Formula; Case; Method; Remark; Result
gaseous Co(NH2); name: amidocobalt; ωB97M-V//ωB97X-D3(BJ); -; "Co 4s component of the MO hosting the attached electron after geometry relaxation of the anion 61 %; N 2p component of the MO hosting the attached electron after geometry relaxation of the anion 10 %; N 2s component of the MO hosting the attached electron after geometry relaxation of the anion 4 %; weight of the relaxed anion's excess-electron orbital outside the span of the occupied free-atom shells 21 %; rms radius of the added electron's orbital at the anion equilibrium geometry 2.3 Å"
gaseous Co(C2H4); name: (ethylene)cobalt; ωB97M-V//ωB97X-D3(BJ); "a ground state's spin is unsure; spin-contaminated"; "Co 4s component of the MO hosting the attached electron after geometry relaxation of the anion 68 %; C 2p component of the MO hosting the attached electron after geometry relaxation of the anion 5 %; weight of the relaxed anion's excess-electron orbital outside the span of the occupied free-atom shells 23 %; rms radius of the added electron's orbital at the anion equilibrium geometry 2.6 Å"